| Compound | Symmetry | System | Theory | Result | experiment |
|---|---|---|---|---|---|
| tellurium | I4/mmm | - | r²SCAN+D4 | theoretical density 6.03 g/cc; D(EF) 0.678 per eV per atom | Te (hcp): density 6240 kg/m³ |
| Li3CrV2O6 | C2/m | - | r²SCAN+U+rVV10 | theoretical density 4.26 g/cc; signed distance to the hull of all other phases (positive above) 7 meV/atom | - |
| Zr5As2Te4 | C2/m | - | r²SCAN+D4 | theoretical density 6.77 g/cc; signed distance to the hull of all other phases (positive above) -6 meV/atom; D(EF) 0.56 per eV per atom | - |
| NbV15P64 | C2 | - | r2SCAN meta-GGA | theoretical density 3.54 g/cc; signed distance to the hull of all other phases (positive above) 7 meV/atom; E_coh 4.11 eV/atom | - |
| AuGeAs | C2 | - | r²SCAN+rVV10 | theoretical density 8.95 g/cc; signed distance to the hull of all other phases (positive above) 36 meV/atom; E_coh 3.72 eV/atom | - |
| SrV4O9 | P4/n | - | r²SCAN+U | theoretical density 3.89 g/cc; signed distance to the hull of all other phases (positive above) 17 meV/atom | - |
| Hf8As16H | Pm | no spin | r2SCAN meta-GGA | theoretical density 9.62 g/cc; E_coh 4.74 eV/atom; D(EF) 0.165 per eV per atom | - |
| Co4GaSe8 | F-43m | - | r2SCAN meta-GGA | theoretical density 6.13 g/cc; signed distance to the hull of all other phases (positive above) 29 meV/atom; E_coh 3.61 eV/atom; D(EF) 0.72 per eV per atom | - |
| Hf5ZrC6 | C2/m | - | r2SCAN meta-GGA | theoretical density 11.61 g/cc; signed distance to the hull of all other phases (positive above) 2 meV/atom; E_coh 8.00 eV/atom; D(EF) 0.12 per eV per atom | - |
| BaMn2Ru4O11 | P63mc | - | r2SCAN meta-GGA | theoretical density 6.74 g/cc; signed distance to the hull of all other phases (positive above) 27 meV/atom; E_coh 5.25 eV/atom; D(EF) 0.16 per eV per atom | - |
| YZr3N | Pmn21 | - | r2SCAN meta-GGA | theoretical density 5.98 g/cc; signed distance to the hull of all other phases (positive above) 78 meV/atom; E_coh 5.95 eV/atom; D(EF) 0.71 per eV per atom | - |
| LiNbO3-type lithium tantalate | - | - | r²SCAN+rVV10 | theoretical density 7.53 g/cc; E_coh 6.68 eV/atom | density 7.454 g/cm³ (trigonal, 298 K, X-ray density) |